First-principles data

amorphous In-Ga oxide (In:Ga = 3:1), In atom (bonded to 5 O; 3.77 Å from the defect) at an O vacancy with one H 2.3 Å away (charge -1; as H on metal; the missing O was bonded to 3 In; the metals nearest to the vacant site are In at 1.3 Å, In at 2.0 Å, In at 2.5 Å, In at 3.7 Å and In at 3.8 Å) / HSE06 on r2SCAN geometries (remark: such values missed their lab check, which had only other elements; a learned potential made the glass; the structure isn't a minimum in HSE06; it may ionize in a larger cell; metals trap two of the electrons, and in HSE06 such forms are almost never as stable as charge +1) / ¹¹⁵In nuclear quadrupole coupling constant (C_Q): 142 MHz
ZB InP, Cd_In–V_P, in its lowest form at each charge / r²SCAN / lowest principal value of the elastic dipole tensor for q = +2, EF = E_VBM (positive = expansive): 8.0 eV / middle principal elastic dipole moment at charge +2, Fermi level at VBM (sign convention: positive expands the crystal): 10.7 eV / elastic dipole tensor, max. principal value (q = +2, EF at VBM, > 0 for expansion): 10.7 eV
a-InGaZnO (In:Ga:Zn = 1:1:2), O atom (bonded to 2 In and 2 Zn; 3.75 Å from the defect) at interstitial H (charge -1; as a hydroxyl; nearest metals Ga at 2.3 Å, Ga at 2.4 Å, In at 2.8 Å, In at 2.8 Å and Zn at 2.9 Å) / LAK on r2SCAN geometries (remark: such values missed their lab check; a learned potential made the glass; it may ionize in a larger cell; metals trap two of the electrons, and in HSE06 such forms are almost never as stable as charge +1; includes a lasting rearrangement of the glass) / ¹⁷O quadrupolar coupling constant C_Q: 2.55 MHz
wurtzite GaN (P63mc), O on N's site next to interstitial H, net spin 1 μB at charge +1 and 0 μB at charge 0, in a metastable form at charge 0 / HSE (remark: one charge is never the lowest (negative U); the pair isn't bound at some charges; such barriers missed their lab check, and real ones can be far lower) / classical activation energy for electron capture at charge +1, from the CC diagram: 0.09 eV / ΔEb for e⁻ capture (Marcus), initial charge state +1: 0.10 eV / ΔEb for hole capture, q = 0 (classical, from potential energy curves along the configuration coordinate): 1.46 eV / Marcus barrier for hole capture in charge state 0: 1.51 eV